Simulation summary

| Crystal | Case | Theory | Remark | Result |
|---|---|---|---|---|
| gaseous 4-MeOC6H4NH2⁺ | doublet, cation of: 4-methoxyaniline | ωB97X-D3(BJ) | - | stockholder (Hirshfeld) charge on the NH2 group 0.29 e; lowest Hirshfeld charge on any C atom not bonded to H 0.10 e; max q_Hirshfeld(C not bonded to H) 0.14 e; lowest CH Hirshfeld group charge 0.06 e; maximum Hirshfeld partial charge among the CH groups 0.09 e; Hirshfeld partial charge on oxygen -0.07 e |
| wurtzite ZnO with uncompensated vacancies on 2.08% of the O sites | stress-free, Zn48O47 cell | GGA-PBEsol | not checked against measurements | c-axis longitudinal speed of sound under open-circuit conditions 6.23 km/s |
| reaction SiF3-SiH3 + OH⁻ (Si-Si cleavage, aqueous, Si cluster model) | 3 further explicit waters, etchant at 1 mol/L, associative path | r2SCAN-D4/SMD//B3LYP-D4 | this method missed its lab check | Gibbs free energy of the reactant complex relative to the separated reactants at 25 °C 36.3 kJ mol⁻¹; Gibbs free energy at 25 °C of adduct intermediate Int1 referenced to the infinitely separated reactants 4.4 kJ mol⁻¹; ΔG(IM2) relative to isolated reactants (adduct, T = 25 °C) -68.3 kJ mol⁻¹; Gibbs energy of the third transition state relative to the separated reactants (Si-Si breaks, 25 °C) 0.0 kJ/mol; relative Gibbs energy of IM3 at 25 °C (bond broken, new group bound to the center, separated reactants = 0) -22.8 kJ mol⁻¹; ΔG(isolated reactants → TS4 with 2 H transfers) at 25 °C -19.8 kJ mol⁻¹ |
| clean Cu(111) surface | reaction Ru(tmm)(CO)3 → Ru(tmm)(CO)2* + CO* (Ru(tmm)(CO)3 = tricarbonyl(trimethylenemethane)ruthenium) at a full inhibitor layer of pyridine (bound by pyridine → C5H4N* + ½ H2; 4.7 per nm²), 1.48 nm² cell, gas at 10 Pa | transition-state theory on r2SCAN+rVV10 | not checked against measurements; a higher saddle may lie on the way; a surface atom is drawn up, over an unknown barrier; an unconfirmed saddle; the product can fall back, so it assumes a further step that takes 1 s; with estimated vibrations | log10(net TOF / s⁻¹) at 150 °C, without competing reactions -34.4; log10(net TOF / s⁻¹) at 250 °C, without competing reactions -30.3; log10(net TOF / s⁻¹) at 350 °C, without competing reactions -27.6 |
| am-HfO2 with a surface OH concentration of 6.7 per nm² | N atom (in C6H18HfN3; bonded to 2 C and Hf; accepting an H bond from O; one of 2 alike) of the adsorbed product of the step O-H* + Hf(NMe2)4 → O-Hf(NMe2)3* + HNMe2, coverage 0.84 per nm² | HSE06 ΔSCF on r2SCAN+rVV10 geometries | not checked against measurements; one small patch, and a learned potential made the glass; the product may have lower forms | N 1s core-electron binding energy shift (ΔCEBE) relative to N coordinated by 2 C and one Hf in the free TDMAH molecule -0.88 eV |
| cleavage of the Ge-H bond in Ge(GeH3)2F-H (Ge cluster model) by aqueous HF2⁻ | 3 further explicit waters, etchant at 1 mol/L, associative path | ωB97M-V/C-PCM//B3LYP-D4 | this method missed its lab check; no saddle was found, so a constrained structure stands in for it | G(TS1) − G(separated reactants) for Ge–F formation at 25 °C 45.8 kJ mol⁻¹ |
| bromellite (beryllium monoxide) | Co_Be defect | DD-RSH-CAM | - | nearest-neighbour distance dNN of Co (neighbour: O), charge -1 1.94 Å; off-center distance of the Co dopant, charge state -1 0.08 Å; nearest-neighbour distance dNN of Co (neighbour: O), charge -2 1.95 Å; off-center distance of the Co dopant, charge state -2 0.21 Å; nearest-neighbour distance dNN of Co (neighbour: O), charge -3 2.00 Å; off-center distance of the Co dopant, charge state -3 0.26 Å |
| amorphous InGaZnO4 of low density (4.75 g/cm³) | O atom (neighbours Ga at 1.81 Å (which has 4 O), Ga at 1.86 Å (4 O), In at 2.08 Å (5 O)), defect-free, quenched sample 4, 1 eV broadening, energy scale calibrated to ZnO's measured peak | LAK with a full core hole on r2SCAN geometries | not checked against measurements; a learned potential made the glass | oxygen K-edge photoabsorption cross section at peak 1 of 3 1.19 Mb; O K-edge absorption cross section at the 2nd of 3 peaks 0.82 Mb; σ_peak (O K-edge XAS, peak 3 of 3) 0.37 Mb |
| unimolecular decomposition of MnI2(g) to MnI(g) and I(g) | - | PBE0-D3(BJ)//ωB97X-D3(BJ) | not checked against measurements | bond dissociation energy at 0 K 3.25 eV |
| amorphous InGaZnO_x (In/Ga/Zn molar ratio 1/3/6) | O atom (neighbours Zn at 1.91 Å (which has 3 O), Zn at 1.93 Å (4 O), Zn at 2.00 Å (4 O), Zn at 2.01 Å (3 O); 3.84 Å from the defect) at an O vacancy holding one H (charge 0; as H on metal; the missing O was bonded to 1 Ga and 3 Zn; nearest metals Zn at 1.8 Å, Ga at 1.9 Å, Zn at 2.2 Å, Zn at 2.7 Å and Zn at 3.5 Å) | r2SCAN meta-GGA | a learned potential made the glass; it may ionize in a larger cell; this form is never the stable one in HSE06 | Ns↑ − Ns↓ in the atom's PAW sphere 0.010 electrons; p-orbital spin population in the atom's PAW sphere 0.063 electrons |
| Al–Re pair (neutral atoms, isolated) | lowest electronic state found, spin-unrestricted | scalar-relativistic r2SCAN | - | expectation value of the total spin-squared operator S² at r = 0.25 Å 0.00; expectation value of the total spin-squared operator S² at r = 0.3 Å 0.00; expectation value of the total spin-squared operator S² at r = 0.35 Å 0.00; expectation value of the total spin-squared operator S² at r = 0.4 Å 0.00; expectation value of the total spin-squared operator S² at r = 0.45 Å 0.00; expectation value of the total spin-squared operator S² at r = 0.5 Å 0.00 |
| gas-phase reaction AlCl2(dmae) → AlCl2 + dmae | dmae: 2-dimethylaminoethoxo | CCSD(T)//PBE0-D3(BJ) | not checked against measurements | BDE at 298 K 613.6 kJ mol⁻¹ |
| amorphous Ga-Zn mixed oxide with a molar Ga-to-Zn ratio of 2:1 | Ga atom (with a share of the trapped electrons; neighbours O at 1.84, 1.93 and 1.99 Å; nearest metal Ga at 2.61 Å; 1.45 Å from the defect) at an O vacancy (charge 0; the missing O was bonded to 3 Ga; nearest metals Ga at 1.4 Å, Ga at 1.6 Å, Ga at 2.3 Å, Ga at 3.4 Å and Zn at 3.4 Å) | r2SCAN meta-GGA | not checked against measurements; a learned potential made the glass; with the core hole its sign may differ | Ga 1s XPS binding energy shift (initial-state approximation) referenced to the mean of all Ga sites in the defect-free film 0.16 eV; change in the atom's initial-state Ga 1s binding energy on introducing the defect -0.06 eV |
| thermal AB cycle for Ir ALD on Ir(211) (A: (MeCp)Ir(chd), B: H2O) | doses: 10 Pa for 2 s then 100 Pa for 10 s, with 5 s purges, chd: 1,3-cyclohexadiene | a mean-field microkinetic model on RPBE//rev-vdW-DF2 (worse than guessing on published processes) | this model missed its lab check; every site acts as a step edge in the model; the precursor already loosens a ligand as it lands; the model has no sink for the precursor's carbon, so any that stays limits growth; no sign that the precursor is stable | maximum ALD window temperature in a 50–400 °C scan 400 °C |
| gaseous HfCp2(NH2)2 | name: diamidobis(cyclopentadienyl)hafnium | ωB97X-D3(BJ) | - | min. Hf-C distance (centre to ligand) 2.514 Å; longest Hf–C distance from the central atom to a ligand 2.540 Å; Hf(center)–N(ligand) distance 2.080 Å; cyclopentadienyl–hafnium–cyclopentadienyl angle 131 °; lowest value of ∠Cp_cent–Hf–N 104 °; maximum Cp–Hf–N angle 105 ° |
| gaseous SiCl2(CO) | name: carbonyldichlorosilicon | ωB97X-D3(BJ) | - | Si(center)–Cl(ligand) distance 2.089 Å; Si–C distance 2.716 Å; C–Si–Cl valence angle 87 °; angle subtended at Si by two Cl atoms 100 ° |